Simulation summary

compound	symmetry	functional	computed Eg (direct) [eV]
Al6P5As	Cm	HSE06@PBE	1.288